Relaxed structures from a DFT study of the solute Ga on the (110) surface of Mo (Im-3m); unreconstructed, with the step along [1-11], on the vicinal (5 4 -1) surface with terraces 11.5 Å wide, one Ga per 8.1 Å of step

They can include metastable forms, forms that only their symmetry keeps from distorting, and reference structures, such as a clean host or a free molecule. Many lattices were held, and may come from another functional.

A slab (1 Ga and 68 Mo atoms), relaxed in PBEsol with the first 33 atoms held:
69
Lattice="8.1268 0 0 0 11.7039 0 0 0 24.6" pbc="T T F"
Mo 0.903 7.524 5.491
Mo 3.612 7.524 5.491
Mo 6.321 7.524 5.491
Mo 1.806 10.032 5.973
Mo 4.515 10.032 5.973
Mo 7.224 10.032 5.973
Mo 0 0.836 6.456
Mo 2.709 0.836 6.456
Mo 5.418 0.836 6.456
Mo 0.903 3.344 6.939
Mo 3.612 3.344 6.939
Mo 6.321 3.344 6.939
Mo 1.806 5.852 7.421
Mo 4.515 5.852 7.421
Mo 7.224 5.852 7.421
Mo 0 8.36 7.904
Mo 2.709 8.36 7.904
Mo 5.418 8.36 7.904
Mo 0.903 10.868 8.387
Mo 3.612 10.868 8.387
Mo 6.321 10.868 8.387
Mo 1.806 1.672 8.869
Mo 4.515 1.672 8.869
Mo 7.224 1.672 8.869
Mo 0 4.18 9.352
Mo 2.709 4.18 9.352
Mo 5.418 4.18 9.352
Mo 0.903 6.688 9.835
Mo 3.612 6.688 9.835
Mo 6.321 6.688 9.835
Mo 1.806 9.196 10.317
Mo 4.515 9.196 10.317
Mo 7.224 9.196 10.317
Mo 0.001 0.006 10.781
Mo 2.709 0.01 10.788
Mo 5.414 0.003 10.784
Mo 0.889 2.53 11.256
Mo 3.59 2.521 11.263
Mo 6.305 2.52 11.262
Mo 4.482 5.049 11.789
Mo 7.189 5.046 11.791
Mo 1.772 5.055 11.786
Mo 2.668 7.547 12.277
Mo 5.375 7.542 12.265
Mo 8.082 7.543 12.275
Mo 0.902 10.043 12.702
Mo 3.604 10.042 12.721
Mo 6.336 10.051 12.748
Mo 1.782 0.826 13.213
Mo 4.511 0.836 13.197
Mo 7.215 0.844 13.178
Mo 5.392 3.343 13.684
Mo 2.683 3.367 13.688
Mo 8.106 3.361 13.683
Mo 0.9 5.887 14.223
Mo 3.601 5.897 14.221
Mo 6.324 5.865 14.217
Mo 1.796 8.432 14.583
Mo 4.514 8.391 14.563
Mo 7.206 8.351 14.552
Mo 2.729 10.942 15.046
Mo 5.375 10.863 15.038
Ga 8.116 10.842 15.307
Mo 6.363 1.597 15.493
Mo 0.964 1.7 15.492
Mo 3.642 1.666 15.509
Mo 1.795 4.125 15.937
Mo 4.526 4.071 15.902
Mo 7.251 4.076 15.911

A slab (1 Ga and 68 Mo atoms), relaxed in PBEsol with the first 33 atoms held:
69
Lattice="8.1268 0 0 0 11.7039 0 0 0 24.6" pbc="T T F"
Mo 0.903 7.524 5.491
Mo 3.612 7.524 5.491
Mo 6.321 7.524 5.491
Mo 1.806 10.032 5.973
Mo 4.515 10.032 5.973
Mo 7.224 10.032 5.973
Mo 0 0.836 6.456
Mo 2.709 0.836 6.456
Mo 5.418 0.836 6.456
Mo 0.903 3.344 6.939
Mo 3.612 3.344 6.939
Mo 6.321 3.344 6.939
Mo 1.806 5.852 7.421
Mo 4.515 5.852 7.421
Mo 7.224 5.852 7.421
Mo 0 8.36 7.904
Mo 2.709 8.36 7.904
Mo 5.418 8.36 7.904
Mo 0.903 10.868 8.387
Mo 3.612 10.868 8.387
Mo 6.321 10.868 8.387
Mo 1.806 1.672 8.869
Mo 4.515 1.672 8.869
Mo 7.224 1.672 8.869
Mo 0 4.18 9.352
Mo 2.709 4.18 9.352
Mo 5.418 4.18 9.352
Mo 0.903 6.688 9.835
Mo 3.612 6.688 9.835
Mo 6.321 6.688 9.835
Mo 1.806 9.196 10.317
Mo 4.515 9.196 10.317
Mo 7.224 9.196 10.317
Mo 0 0.004 10.8
Mo 2.711 0.002 10.791
Mo 5.423 0.004 10.794
Mo 0.887 2.523 11.255
Mo 3.598 2.518 11.259
Mo 6.303 2.525 11.259
Mo 1.768 5.045 11.768
Mo 4.469 5.041 11.774
Mo 7.198 5.051 11.787
Mo 2.66 7.524 12.284
Mo 5.373 7.533 12.268
Mo 8.089 7.538 12.259
Mo 0.903 10.044 12.734
Mo 3.61 10.038 12.724
Mo 6.318 10.018 12.731
Mo 1.811 0.839 13.214
Mo 4.521 0.831 13.206
Mo 7.229 0.85 13.213
Mo 2.674 3.36 13.669
Mo 5.386 3.357 13.677
Mo 8.104 3.381 13.68
Mo 3.575 5.872 14.222
Mo 6.229 5.876 14.183
Ga 0.81 5.993 14.409
Mo 4.534 8.39 14.588
Mo 7.239 8.365 14.573
Mo 1.875 8.468 14.582
Mo 5.412 10.879 15.043
Mo 8.11 10.901 15.044
Mo 2.699 10.887 15.072
Mo 0.969 1.674 15.539
Mo 3.645 1.657 15.516
Mo 6.372 1.7 15.506
Mo 1.86 4.025 15.92
Mo 4.509 4.066 15.921
Mo 7.231 4.141 15.875

A slab (1 Ga and 68 Mo atoms), relaxed in PBEsol with the first 33 atoms held:
69
Lattice="8.1268 0 0 0 11.7039 0 0 0 24.6" pbc="T T F"
Mo 0.903 7.524 5.491
Mo 3.612 7.524 5.491
Mo 6.321 7.524 5.491
Mo 1.806 10.032 5.973
Mo 4.515 10.032 5.973
Mo 7.224 10.032 5.973
Mo 0 0.836 6.456
Mo 2.709 0.836 6.456
Mo 5.418 0.836 6.456
Mo 0.903 3.344 6.939
Mo 3.612 3.344 6.939
Mo 6.321 3.344 6.939
Mo 1.806 5.852 7.421
Mo 4.515 5.852 7.421
Mo 7.224 5.852 7.421
Mo 0 8.36 7.904
Mo 2.709 8.36 7.904
Mo 5.418 8.36 7.904
Mo 0.903 10.868 8.387
Mo 3.612 10.868 8.387
Mo 6.321 10.868 8.387
Mo 1.806 1.672 8.869
Mo 4.515 1.672 8.869
Mo 7.224 1.672 8.869
Mo 0 4.18 9.352
Mo 2.709 4.18 9.352
Mo 5.418 4.18 9.352
Mo 0.903 6.688 9.835
Mo 3.612 6.688 9.835
Mo 6.321 6.688 9.835
Mo 1.806 9.196 10.317
Mo 4.515 9.196 10.317
Mo 7.224 9.196 10.317
Mo 2.706 0.005 10.798
Mo 5.41 0.011 10.796
Mo 8.126 0.001 10.793
Mo 0.88 2.519 11.256
Mo 3.584 2.529 11.27
Mo 6.304 2.529 11.269
Mo 1.768 5.05 11.783
Mo 7.188 5.048 11.779
Mo 4.481 5.055 11.782
Mo 2.675 7.54 12.273
Mo 5.372 7.537 12.278
Mo 8.093 7.544 12.268
Mo 0.891 10.033 12.73
Mo 3.602 10.041 12.732
Mo 6.313 10.034 12.737
Mo 1.795 0.834 13.215
Mo 4.512 0.836 13.21
Mo 7.218 0.834 13.208
Mo 2.706 3.332 13.633
Mo 0.002 3.365 13.704
Mo 5.397 3.359 13.682
Mo 3.581 5.832 14.241
Mo 0.869 5.894 14.198
Mo 6.316 5.885 14.206
Mo 1.813 8.38 14.573
Mo 4.529 8.38 14.571
Mo 7.232 8.376 14.587
Mo 2.706 10.894 15.034
Mo 5.408 10.905 15.06
Mo 8.12 10.888 15.058
Mo 0.871 1.629 15.505
Mo 3.602 1.734 15.514
Mo 6.335 1.669 15.498
Mo 4.576 4.113 15.888
Mo 7.233 4.094 15.885
Ga 1.826 4.138 16.048

A slab (1 Ga and 69 Mo atoms), relaxed in PBEsol with the first 33 atoms held:
70
Lattice="8.1268 0 0 0 11.7039 0 0 0 24.6" pbc="T T F"
Mo 0.903 7.524 5.491
Mo 3.612 7.524 5.491
Mo 6.321 7.524 5.491
Mo 1.806 10.032 5.973
Mo 4.515 10.032 5.973
Mo 7.224 10.032 5.973
Mo 0 0.836 6.456
Mo 2.709 0.836 6.456
Mo 5.418 0.836 6.456
Mo 0.903 3.344 6.939
Mo 3.612 3.344 6.939
Mo 6.321 3.344 6.939
Mo 1.806 5.852 7.421
Mo 4.515 5.852 7.421
Mo 7.224 5.852 7.421
Mo 0 8.36 7.904
Mo 2.709 8.36 7.904
Mo 5.418 8.36 7.904
Mo 0.903 10.868 8.387
Mo 3.612 10.868 8.387
Mo 6.321 10.868 8.387
Mo 1.806 1.672 8.869
Mo 4.515 1.672 8.869
Mo 7.224 1.672 8.869
Mo 0 4.18 9.352
Mo 2.709 4.18 9.352
Mo 5.418 4.18 9.352
Mo 0.903 6.688 9.835
Mo 3.612 6.688 9.835
Mo 6.321 6.688 9.835
Mo 1.806 9.196 10.317
Mo 4.515 9.196 10.317
Mo 7.224 9.196 10.317
Mo 2.707 0.004 10.8
Mo 5.412 0.004 10.801
Mo 8.121 0.003 10.802
Mo 0.885 2.526 11.268
Mo 3.589 2.526 11.267
Mo 6.3 2.527 11.271
Mo 1.766 5.044 11.78
Mo 4.489 5.042 11.772
Mo 7.198 5.052 11.795
Mo 2.671 7.552 12.266
Mo 5.388 7.554 12.263
Mo 8.096 7.558 12.276
Mo 0.882 10.05 12.728
Mo 3.595 10.035 12.748
Mo 6.298 10.028 12.747
Mo 1.804 0.835 13.22
Mo 4.51 0.842 13.218
Mo 7.219 0.834 13.218
Mo 5.403 3.346 13.686
Mo 8.096 3.347 13.698
Mo 2.678 3.352 13.695
Mo 3.659 5.844 14.117
Mo 6.35 5.88 14.209
Mo 0.904 5.886 14.253
Mo 4.508 8.349 14.639
Mo 1.818 8.39 14.631
Mo 7.223 8.369 14.587
Mo 2.714 10.889 15.064
Mo 5.401 10.893 15.05
Mo 8.122 10.896 15.052
Mo 0.907 1.657 15.52
Mo 3.628 1.707 15.524
Mo 6.32 1.695 15.526
Mo 1.796 4.124 15.95
Mo 7.206 4.115 15.929
Mo 4.495 4.199 15.939
Ga 2.694 6.609 16.4

A slab (1 Ga and 69 Mo atoms), relaxed in PBEsol with the first 33 atoms held:
70
Lattice="8.1268 0 0 0 11.7039 0 0 0 24.6" pbc="T T F"
Mo 0.903 7.524 5.491
Mo 3.612 7.524 5.491
Mo 6.321 7.524 5.491
Mo 1.806 10.032 5.973
Mo 4.515 10.032 5.973
Mo 7.224 10.032 5.973
Mo 0 0.836 6.456
Mo 2.709 0.836 6.456
Mo 5.418 0.836 6.456
Mo 0.903 3.344 6.939
Mo 3.612 3.344 6.939
Mo 6.321 3.344 6.939
Mo 1.806 5.852 7.421
Mo 4.515 5.852 7.421
Mo 7.224 5.852 7.421
Mo 0 8.36 7.904
Mo 2.709 8.36 7.904
Mo 5.418 8.36 7.904
Mo 0.903 10.868 8.387
Mo 3.612 10.868 8.387
Mo 6.321 10.868 8.387
Mo 1.806 1.672 8.869
Mo 4.515 1.672 8.869
Mo 7.224 1.672 8.869
Mo 0 4.18 9.352
Mo 2.709 4.18 9.352
Mo 5.418 4.18 9.352
Mo 0.903 6.688 9.835
Mo 3.612 6.688 9.835
Mo 6.321 6.688 9.835
Mo 1.806 9.196 10.317
Mo 4.515 9.196 10.317
Mo 7.224 9.196 10.317
Mo 0 0.004 10.798
Mo 2.709 0.005 10.798
Mo 5.416 0.003 10.794
Mo 0.883 2.525 11.263
Mo 3.591 2.529 11.259
Mo 6.299 2.525 11.261
Mo 1.768 5.05 11.788
Mo 4.482 5.053 11.791
Mo 7.187 5.051 11.786
Mo 2.681 7.543 12.265
Mo 8.089 7.543 12.268
Mo 5.394 7.553 12.28
Mo 0.896 10.039 12.73
Mo 3.608 10.041 12.731
Mo 6.303 10.041 12.727
Mo 4.502 0.831 13.217
Mo 7.213 0.842 13.207
Mo 1.805 0.855 13.212
Mo 2.679 3.36 13.688
Mo 5.384 3.353 13.692
Mo 8.092 3.357 13.694
Mo 0.902 5.868 14.206
Mo 3.621 5.879 14.212
Mo 6.331 5.881 14.228
Mo 1.845 8.346 14.568
Mo 4.547 8.388 14.583
Mo 7.263 8.386 14.632
Mo 2.695 10.897 15.115
Mo 5.387 10.891 15.069
Mo 8.077 10.931 15.057
Mo 0.945 1.687 15.524
Mo 3.631 1.678 15.526
Mo 6.335 1.674 15.509
Mo 1.804 4.118 15.913
Mo 4.526 4.112 15.918
Mo 7.212 4.108 15.926
Ga 0.977 9.344 16.759
